{"formula": "NbAlO4(010) surface", "sg": "C2/c", "case": "d_slab = 10.1 Å", "xc": "DFT-r2SCAN", "surface energy γ [J m⁻²]": 1.7}
{"formula": "BiAuSr(110) surface", "sg": "F-43m", "case": "d_slab = 5.0 Å", "xc": "DFT-PBEsol", "surface energy γ [J m⁻²]": 0.6}
{"formula": "Al2Ti(10-10) surface", "sg": "P63/mmc", "case": "d_slab = 4.4 Å", "xc": "HSEsol", "remark": "doubtful: it includes the strain energy of another functional's geometry", "surface energy γ [J m⁻²]": 1.7}
{"formula": "Zr3O2(10-11) surface", "sg": "R-3c", "case": "d_slab = 6.9 Å", "xc": "DFT-r2SCAN", "surface energy γ [J m⁻²]": 1.8}
{"formula": "AuSrAs(11-20) surface", "sg": "P-6m2", "case": "d_slab = 11.0 Å", "xc": "DFT-PBEsol", "surface energy γ [J m⁻²]": 0.9}
{"formula": "Cs2TeCl4Br2(100) surface", "sg": "I4/mmm", "case": "d_slab = 15.1 Å", "xc": "HSEsol", "remark": "doubtful: it includes the strain energy of another functional's geometry", "surface energy γ [J m⁻²]": 0.1}
{"formula": "Ag4Cu", "sg": "C2/m", "case": "(100) surface, 9.4 Å film", "xc": "DFT-HSE06", "remark": "doubtful: it includes the strain energy of another functional's geometry", "surface energy γ [J m⁻²]": 1.0}
{"formula": "Ag3Pt(11-20) surface", "sg": "R-3m", "case": "d_slab = 4.2 Å", "xc": "MACE-MPA-0 (machine-learned potential)", "surface energy γ [J m⁻²]": 1.1}
{"formula": "half-Heusler HfPtPb", "sg": "F-43m", "case": "(110) surface, 4.5 Å film", "xc": "r²SCAN+SOC", "remark": "doubtful: it includes the strain energy of another functional's geometry", "surface energy γ [J m⁻²]": 1.4}
{"formula": "NbLaSi3(11-20) surface", "sg": "P63/mmc", "case": "d_slab = 6.2 Å", "xc": "DFT-HSE06", "remark": "doubtful: it includes the strain energy of another functional's geometry", "surface energy γ [J m⁻²]": 1.7}
{"formula": "Ga2MgSiN4(100) surface", "sg": "I-42m", "case": "d_slab = 11.4 Å", "xc": "PBEsol+D3(BJ)", "remark": "doubtful: it includes the strain energy of another functional's geometry", "surface energy γ [J m⁻²]": 3.8}
{"formula": "Cu2TlCsCl4(100) surface", "sg": "I222", "case": "d_slab = 7.4 Å", "xc": "MACE-MPA-0+D3(BJ) (machine-learned potential)", "surface energy γ [J m⁻²]": 0.2}